NaSbTe2 (R-3m) | r2SCAN+rVV10 | G-modulus 20 GPa | Young's modulus 51 GPa
Hf2Pd (I4/mcm) | r²SCAN | G-modulus 13 GPa | Young's modulus 38 GPa
HfTa3N6 (P21/m) | r²SCAN | G-modulus 150 GPa | Young's modulus 386 GPa
CuAuS (Pbcm) | r²SCAN | G-modulus 8 GPa | Young's modulus 23 GPa
KNbO(P2O7) (P21/c) | r²SCAN | G-modulus 19 GPa | Young's modulus 49 GPa
NbAs (I41md) | r2SCAN+rVV10 | G-modulus 99 GPa | Young's modulus 250 GPa
Ti4BN2 (Cmcm) | r²SCAN | G-modulus 137 GPa | Young's modulus 340 GPa
TbMn6Sn4Ge2 (P6/mmm) | r²SCAN | G-modulus 56 GPa | Young's modulus 131 GPa
NaAg3Ga2 (P6/mmm) | r²SCAN | G-modulus 31 GPa | Young's modulus 80 GPa
TaNb3Ga2C2 (P3m1) | r²SCAN | G-modulus 115 GPa | Young's modulus 288 GPa
LaPdZnSi2 (I-4m2) | r²SCAN | G-modulus 67 GPa | Young's modulus 167 GPa
Tb3Sb2Te (C2/c) | r2SCAN+rVV10 | G-modulus 42 GPa | Young's modulus 104 GPa
Sc3CrC3 (Cmcm) | GGA-PBEsol | G-modulus 81 GPa | Young's modulus 206 GPa
Pm2Au5 (Ibam) | r²SCAN | G-modulus 21 GPa | Young's modulus 58 GPa
BeTe (F-43m) | r2SCAN+rVV10 | G-modulus 43 GPa | Young's modulus 104 GPa
BiSb3Te3 (R-3m) | r2SCAN+rVV10 | G-modulus 22 GPa | Young's modulus 54 GPa
NbMoC (Fdd2) | r2SCAN+rVV10 | G-modulus 145 GPa | Young's modulus 371 GPa
HfGa4C4 (P-3m1) | r²SCAN | G-modulus 119 GPa | Young's modulus 288 GPa
Ca3Ir2Sn2 (Pbcm) | r2SCAN+rVV10 | G-modulus 35 GPa | Young's modulus 90 GPa
MgZn7O8 (Cm) | r²SCAN | G-modulus 43 GPa | Young's modulus 117 GPa
MgCoNi (Amm2) | r²SCAN | G-modulus 61 GPa | Young's modulus 159 GPa
CuCrHfSe4 (Imma) | r²SCAN | G-modulus 33 GPa | Young's modulus 86 GPa
Sc4SbTe3 (P-3m1) | r2SCAN+rVV10 | G-modulus 41 GPa | Young's modulus 103 GPa
Si2ON2 (Cmc21) | r²SCAN | G-modulus 102 GPa | Young's modulus 244 GPa; vs lab value: shear modulus 100 GPa (ceramic, extrapolated to zero porosity, MgO additive, ultrasonic phase comparison), Young's modulus 220 GPa (ceramic, hot-pressed)